Computed values

PtRhFeV (space group Pmmm) by GGA-PBEsol (remark: doubtful) → magnetization M 0.42 μB per atom
TiZrSSe3 (space group P3m1) by r2SCAN+D3(BJ) → lowest optical phonon frequency at Γ (imaginary shown as negative) 21.59 cm-1